Simulation summary

With HSE12s, we obtain for Er_Hf (4-fold site) in tetragonal Hf3Si2 [P4/mbm] (8.33% Er-doped) an electronic density of states near the Fermi level (within about 0.4 eV) of 0.569 states/eV per atom, a spin polarization near EF of -4.80 %, a net spin magnetization integrated over the cell of 3.839 Bohr magnetons and a maximum spin magnetic moment on a single atom of 3.098 Bohr magnetons.
Calculations on the (111) surface of WMo [Fd-3m] (7.3 Å film) with HSE06 yield a work function Φ of 4.27 eV.
Calculations on Pb_Sb (4-fold site) in tetragonal BaPd2Sb2 [P4/nmm] (1 in every 12 substituted) with PBEsol (remark: doubtful: it relaxed to a cell whose proportions differ from the given one's by over 8%) yield an electronic density of states near the Fermi level (within about 0.4 eV) of 0.517 states/eV per atom.
Calculations on tetragonal TiNiGe [P4/nmm] with HSE06 yield an electronic density of states near the Fermi level (within about 0.4 eV) of 0.318 states/eV per atom.
With BLYP, we obtain for O_i^0 in cubic V3P [Pm-3n] (32 atoms per supercell) (remark: doubtful: the average over energy may be far from the value at the Fermi level itself, and can even change the other way) an electronic density of states near the Fermi level (within about 0.4 eV) of 0.661 states/eV per atom.
Calculations on orthorhombic Pd4Cu [Fmmm] with r²SCAN yield an average volume per atom of 14.3 Å³/atom.
With PET-OMat-S (machine-learned potential), we obtain for Va_Ti^0 in tetragonal TiMo2Al2 [P4/mbm] (30-atom supercell, referenced to the pure elements) a formation energy E_f of 3.03 eV.
Calculations on the (11-20) facet of trigonal YInSn [P3m1] (11.4 Å slab) with r²SCAN yield an electronic density of states near the Fermi level (within about 0.2 eV) of 0.592 states/eV per atom.